Calculated properties

T2-phase Ta₅GeB₂ by r2SCAN meta-GGA => ΔEf -0.66 eV/atom